r²SCAN gives MoMn₅ (space group F4̄3m, cubic) a 450 nm reflectance of 60 %, a 550 nm reflectance of 63 %, a 633 nm reflectance of 65 % and a 650 nm reflectance of 65 %. r2SCAN+rVV10 predicts that MnPdTe₂ (space group R3m, rhombohedral) has a 450 nm reflectance of 24 %, a 550 nm reflectance of 34 %, a 633 nm reflectance of 39 % and a 650 nm reflectance of 39 %. r²SCAN gives Zr₂Pd₂In (space group P4/mbm, tetragonal) a 450 nm reflectance of 53 %, a 550 nm reflectance of 54 %, a 633 nm reflectance of 54 % and a 650 nm reflectance of 55 %. r²SCAN predicts that LaMgIn₂Al (space group I4̄m2, tetragonal) has a 450 nm reflectance of 58 %, a 550 nm reflectance of 58 %, a 633 nm reflectance of 58 % and a 650 nm reflectance of 57 %. r²SCAN predicts that Ta₅Ru₆Zn (space group Cmmm, orthorhombic) has a 450 nm reflectance of 56 %, a 550 nm reflectance of 52 %, a 633 nm reflectance of 51 % and a 650 nm reflectance of 51 %. r²SCAN predicts that ordered AuIn₀.₅Al₀.₅ (space group P2₁/m, monoclinic) has a 450 nm reflectance of 74 %, a 550 nm reflectance of 71 %, a 633 nm reflectance of 73 % and a 650 nm reflectance of 74 %. r²SCAN predicts that hcp Cu has a 450 nm reflectance of 62 %, a 550 nm reflectance of 68 %, a 633 nm reflectance of 69 % and a 650 nm reflectance of 69 %. r²SCAN gives CoPtSn₄ (space group P4/mmm, tetragonal) a 450 nm reflectance of 54 %, a 550 nm reflectance of 57 %, a 633 nm reflectance of 56 % and a 650 nm reflectance of 55 %.